According to MACE-MPA-0 (machine-learned potential), BeZn$_{2}$STe$_{2}$ [#186] has a lowest optical phonon frequency at Γ (imaginary shown as negative) of 24.68 cm⁻¹.